First-principles data

Crystal, Space group, Method, Remark, Bulk-to-shear modulus ratio, Longitudinal wave velocity [km s⁻¹], vt [km s⁻¹], Average sound velocity [km s⁻¹], Debye temp. [K], Minimum phonon thermal conductivity [W/(m K)]
Zr4Al3C6, P63/mmc, r2SCAN, "metallic, and in good metals electrons carry most of the heat", 1.25, 8.97, 5.59, 6.16, 793, 2.1
Ca2CoIrO6, P2_1/c, r²SCAN+U, -, 2.31, 6.21, 3.25, 3.64, 480, 1.4
CrFeSe4, C2/m, r²SCAN+rVV10, "metallic, and in good metals electrons carry most of the heat", 2.34, 3.23, 1.69, 1.89, 207, 0.50
Ba8Pd3Pt, R-3m, r²SCAN+rVV10, "metallic, and in good metals electrons carry most of the heat", 2.20, 2.14, 1.14, 1.27, 107, 0.20
MgPt2Zn, I4/mmm, r2SCAN, "metallic, and in good metals electrons carry most of the heat", 2.42, 4.35, 2.25, 2.52, 306, 0.82
HfMg3Pt12, P4/mmm, r2SCAN, "metallic, and in good metals electrons carry most of the heat", 2.30, 4.41, 2.31, 2.59, 310, 0.81
Ga4MgPt2Sc, Amm2, r2SCAN, "metallic, and in good metals electrons carry most of the heat", 2.63, 4.44, 2.23, 2.50, 290, 0.75
PdV3S6, P-1, r2SCAN, "metallic, and in good metals electrons carry most of the heat", 1.91, 5.07, 2.81, 3.13, 361, 0.89
BaPd6Sb4, P-6m2, r2SCAN, "metallic, and in good metals electrons carry most of the heat", 3.49, 4.00, 1.82, 2.05, 224, 0.57
HoHO, F-43m, r2SCAN, -, 1.68, 5.50, 3.17, 3.52, 458, 1.3
MgPd2Si2Sr, P-3m1, r2SCAN, "metallic, and in good metals electrons carry most of the heat", 1.97, 5.05, 2.78, 3.09, 343, 0.82
RhY2Zn, P2_1/m, r2SCAN, "metallic, and in good metals electrons carry most of the heat", 3.89, 4.03, 1.77, 1.99, 211, 0.53
GeS7Sb4, P-3m1, r²SCAN+rVV10, -, 1.58, 3.93, 2.30, 2.55, 265, 0.58
La6N2SSe3, C2/m, r2SCAN, "metallic, and in good metals electrons carry most of the heat", 1.89, 4.81, 2.68, 2.98, 306, 0.67
Co3NbO16P4, Pm, r²SCAN+U, -, 1.25, 5.35, 3.33, 3.67, 479, 1.3
Cr2VMoO6, R3, r²SCAN+U, -, 2.48, 7.82, 4.01, 4.49, 612, 1.9